Formula & System & Theory & Remark & Mean strontium–ligand distance [angstrom] & Shortest Sr bond length [angstrom] & Sr effective coordination number & Δr_max(Sr) from the ideal site [angstrom] & Mean tin–ligand distance [angstrom] & Shortest Sn bond length [angstrom] \\
\hline
Zr-site-substituted SrZrO₃ in the perovskite structure (6 Sn per 8 f.u.) & SQS, no configurational averaging, zero stress, space group: P21/m & r²SCAN+rVV10 & not checked against measurements & 2.680 & 2.497 & 8.3 & 0.18 & 2.060 & 2.043 \\